DFT results

[r²SCAN] bare Si(100), with buckled dimers (p(2×2)), one impact of a neutral 25 eV Ar atom, incident at 55° from the normal, on a line that passes 0.80 Å from Si at the top and 1.31 Å from Si 1.4 Å below the top, slab at 0 K (remark: not checked against measurements; not converged with the k-mesh; one trajectory, not a mean): net energy change of the relaxed slab plus any departed species at rest, relative to the pristine slab and the free projectile = 3.30 eV
[RPBE on r²SCAN geometries] fluorinated m-HfO2(-111) (18.3 F/nm²), one impact of a neutral 25 eV Cl atom, impinging normally, impact parameters 1.14 Å (F, 1.0 Å above the top) and 1.30 Å (Hf, 0.5 Å below the top), slab 0 K (remark: not checked against measurements; one trajectory, not a mean; too near zero to tell its sign): net energy change of the relaxed slab plus any departed species at rest, relative to the pristine slab and the free projectile = -0.20 eV